Computed values

* MoRhCo2 (space group P3m1), (11-20) surface, 6.6 Å film: DFT-LDA (remark: doubtful: it includes the strain energy of another functional's geometry) E<sub>surf</sub> 3.1 J/m^2
* intermetallic MgTaIrZn (space group F-43m): DFT (PBEsol) longitudinal acoustic velocity (polycrystalline average) 4.572 km/s, speed of sound (shear waves, polycrystal) 2.239 km/s, Debye temperature Θ<sub>D</sub> from the average sound velocity 301.3 K
* beryllium cadmium mercury telluride Be<sub>2</sub>CdHgTe<sub>4</sub> (space group I-4), Vac<sub>Te</sub><sup>×</sup>, 40-atom cell, from the pure elements: DFT (PBEsol) formation energy E<sub>f</sub> 2.3 eV
* RhNbSe<sub>2</sub>Te<sub>2</sub> (space group Pm), S<sub>Se</sub> (next to 2 Nb and 1 Rh), 1 in 8: rev-vdW-DF2 ΔE<sub>sub</sub> -0.4 eV
* niobium molybdenum sulfide Nb<sub>2</sub>MoS<sub>6</sub>, two-dimensional structure: WC (remark: doubtful: it includes the strain energy of another functional's geometry) formation energy per atom -1.0 eV atom⁻¹
* NbPdZn2 (space group P4/mmm), (110) surface, 6.1 Å film: rMS-RPBEl (remark: doubtful) DOS near E<sub>F</sub> (about ±0.2 eV) 0.772 states/eV per atom
* aluminum sulfide (space group I4<sub>1</sub>md), Sb<sub>S</sub> (3-fold site), 1 in 24: rev-vdW-DF2 net spin magnetization integrated over the cell 1 Bohr magnetons, largest atomic spin magnetic moment 0.266 Bohr magnetons
* cesium rubidium palladium selenide CsRbPdSe<sub>2</sub> (space group Imm2), (010) surface plane, 19.0 Å film: DFT (PBEsol) EA 3.6 eV
* B<sub>5</sub>P<sub>2</sub>AsBi<sub>2</sub> (space group P1): r2SCAN meta-GGA bulk modulus B 124 GPa
* intermetallic Mn<sub>2</sub>Al<sub>3</sub>Cd<sub>9</sub> (space group C2): PBEsol+DMFT max. long-lived d moment (PM state) 3.174 Bohr magnetons, maximum instantaneous local moment of a d shell 3.354 Bohr magnetons
* intermetallic Sr<sub>2</sub>Zn<sub>3</sub>Al (space group P-6m2): DFT (PBEsol) calculated E<sub>gap</sub> 0.0 eV
* Au<sub>6</sub>GeBi<sub>2</sub> (space group P-3m1), (0001) surface plane, 11.6 Å film: DFT (PBEsol) E<sub>surf</sub> 0.8 J/m^2